First-principles data

DD-PBE0 on HSE06 geometries gives C substituting for Al next to interstitial H in α-alumina (charge +1, spin 1/2, about C1 symmetry, nucleus: O with 1 C at 1.38 Å and 3 Al at 1.97 to 2.17 Å, 1.38 Å from the atom with the most spin) (remark: this charge is never the stable one) a ¹⁷O Fermi contact term of -16.1 MHz, an A_dip(¹⁷O) (A∥ = A_iso + 2A_dip) of -14.4 MHz, a quadrupolar coupling constant χ of oxygen-17 of -9.16 MHz and a N↑ − N↓ in the atom's Voronoi cell of 0.069 electrons.
DD-PBE0 on HSE06 geometries predicts that Cu on Hf's site in monoclinic HfO2 [P21/c] (charge +1, spin 1, about C1 symmetry, nucleus: O with 1 Cu at 1.80 Å and 2 Hf at 2.08 to 2.20 Å, 2.62 Å from the atom with the most spin) (remark: a lower, rearranged state exists; the ground state is unsure) has a ¹⁷O Fermi contact term of -1.69 MHz, an A_dip(¹⁷O) (A∥ = A_iso + 2A_dip) of -4.11 MHz, a quadrupolar coupling constant χ of oxygen-17 of -8.00 MHz and a N↑ − N↓ in the atom's Voronoi cell of 0.040 electrons.